Simulation summary

RPBE ΔSCF on r2SCAN+rVV10 geometries run on Ru(0001) with one hcp-bound O atom per four top-layer Ru atoms (2×2 periodicity), surface Ru atom (bonded to 9 Ru, and to I of the adsorbate; 1.2 Å below the adsorbate-free surface's top heavy atom; one of 3 alike) beside reacted SiH2I2 (split into HISi (on O and Ru), H (on Ru) and I (on Ru)), 0.99 nm⁻² coverage (remark: its lab check passed, but had no case like this; other products may be lower) finished: core-level Ru 3d5/2 binding energy (from the Fermi level, calibrated to one measured line) = 279.69 eV, core-level Ru 3d5/2 binding-energy shift (relative to the substrate's own line) = -0.31 eV
RPBE ΔSCF on r2SCAN+rVV10 geometries run on pristine RuAl (110) facet, surface Ru atom (bonded to 6 Al and 4 Ru, and to 2 Cl of the adsorbate; 0.1 Å above the adsorbate-free surface's top heavy atom) beside reacted Si2Cl6 (split into Cl3Si2 (on Ru) and 3 × Cl (on Al and Ru)), 1.00 nm⁻² coverage (remark: its lab check passed, but had no case like this; its calibration, in a metal, may not carry over; other products may be lower) finished: core-level Ru 3d5/2 binding energy (from the Fermi level, calibrated to one measured line) = 279.00 eV
PBEsol ΔSCF on r2SCAN+rVV10 geometries run on Si0.5Ge0.5(100)-2×1 with 1 ML of H (one on every dimer atom), Ru atom (in O3Ru; bonded to 3 O, and to Ge of the surface) of reacted RuO4 (split into O3Ru (on Ge and Si) and O (on Si)), 0.82 nm⁻² coverage (remark: its lab check passed, but had no case like this; one random arrangement of the alloy; its calibration, in a metal, may not carry over; other products may be lower; less sure, as electrons probably drifted into a level that the hole pulls down; less sure for a transition metal in a compound) finished: core-level Ru 3d5/2 binding energy (from the vacuum level of the adsorbate-free surface, calibrated to one measured line) = 287.34 eV
r2SCAN ΔSCF on r2SCAN+rVV10 geometries run on dimerized Si(100) (2×1) with a monolayer of Cl, one on each dimer atom, Ru atom (in O4Ru; bonded to 4 O, and to Si of the surface) of reacted RuO4 (split into Ru (on Si) and 4 × O (on Si)), 0.85 nm⁻² coverage (remark: its lab check passed, but had no case like this; its calibration, in a metal, may not carry over; other products may be lower; less sure, as electrons probably drifted into a level that the hole pulls down; less sure for a transition metal in a compound) finished: core-level Ru 3d5/2 binding energy (from the vacuum level of the adsorbate-free surface, calibrated to one measured line) = 284.52 eV
PBEsol ΔSCF on r2SCAN+rVV10 geometries run on clean (0001) surface of cobalt, Ru atom (in C8H10O2Ru; bonded to 6 C, and to 2 Co of the surface) of the adsorbed product of the step Ru(dmbd)(CO)3 → Ru(dmbd)(CO)2* + CO* (dmbd = 2,3-dimethylbutadiene), 1.19 nm⁻² coverage (remark: its lab check passed, but had no case like this; its calibration, in a metal, may not carry over; the product may have lower forms; less sure for a transition metal in a compound) finished: core-level Ru 3d5/2 binding energy (from the Fermi level, calibrated to one measured line) = 279.99 eV